Crystal	Symmetry	Theory	net magnetic moment μ [μB/atom]
Nb₄V₂Ga₃N₃	C2/c	r2SCAN meta-GGA	0.00
Zr3CoIr2Al3	P-62m	r2SCAN meta-GGA	0.00
La₆CoPt₂Br₃	C2/m	r²SCAN+rVV10	0.04
cesium hexabromotungstate(V) (CsWBr₆)	C2/c	r²SCAN+U+rVV10	0.00